DFT results

CsCl-type LaMg, DFT-r2SCAN optimised crystal structure
functional: r²SCAN+SOC
product ρλ of resistivity and mean free path (constant mean free path): 16.1 ×10⁻¹⁶ Ω m²

Pd2PbBi (Cmc21), r2SCAN structure, axes b < a < c
functional: GGA-PBEsol
product ρλ of resistivity and mean free path (constant mean free path, along a): 18.8 ×10⁻¹⁶ Ω m²
product ρλ of resistivity and mean free path (constant mean free path, along b): 17.9 ×10⁻¹⁶ Ω m²
product ρλ of resistivity and mean free path (constant mean free path, along c): 23.6 ×10⁻¹⁶ Ω m²
product ρλ of resistivity and mean free path (constant mean free path, from the conductivity's mean over directions): 19.8 ×10⁻¹⁶ Ω m²

SrAg5 (P6/mmm)
functional: TASK
remark: not checked against measurements
product ρλ of resistivity and mean free path (constant mean free path, along a): 16.9 ×10⁻¹⁶ Ω m²
product ρλ of resistivity and mean free path (constant mean free path, along c): 8.09 ×10⁻¹⁶ Ω m²
product ρλ of resistivity and mean free path (constant mean free path, averaged over directions): 12.4 ×10⁻¹⁶ Ω m²

HfOsSi (P-62m)
functional: LAK
remark: not checked against measurements; the lattice has imaginary phonons at 295 K in one or more functionals
product ρλ of resistivity and mean free path (constant mean free path, along a): 34.4 ×10⁻¹⁶ Ω m²
product ρλ of resistivity and mean free path (constant mean free path, along c): 6.88 ×10⁻¹⁶ Ω m²
product ρλ of resistivity and mean free path (constant mean free path, averaged over directions): 14.7 ×10⁻¹⁶ Ω m²

CaAuAl (Pnma), r2SCAN-optimized geometry with lattice parameters b < a < c
functional: LAK
product ρλ of resistivity and mean free path (constant mean free path, along a): 26.6 ×10⁻¹⁶ Ω m²
product ρλ of resistivity and mean free path (constant mean free path, along b): 16.8 ×10⁻¹⁶ Ω m²
product ρλ of resistivity and mean free path (constant mean free path, along c): 19.7 ×10⁻¹⁶ Ω m²
product ρλ of resistivity and mean free path (constant mean free path, from the conductivity's mean over directions): 20.3 ×10⁻¹⁶ Ω m²

Y6Pt13Al4 (Im-3m), DFT-r2SCAN optimised crystal structure
functional: LAK
product ρλ of resistivity and mean free path (constant mean free path): 29.0 ×10⁻¹⁶ Ω m²

SnNb3S6 (P6_3/mcm), DFT-r2SCAN optimised crystal structure
functional: GGA-PBEsol
product ρλ of resistivity and mean free path (constant mean free path, along a): 25.5 ×10⁻¹⁶ Ω m²
product ρλ of resistivity and mean free path (constant mean free path, along c): 453 ×10⁻¹⁶ Ω m²
product ρλ of resistivity and mean free path (constant mean free path, from the conductivity's mean over directions): 37.2 ×10⁻¹⁶ Ω m²

face-centered cubic aluminum
functional: r²SCAN
remark: not checked against measurements
product ρλ of resistivity and mean free path (constant mean free path): 5.31 ×10⁻¹⁶ Ω m²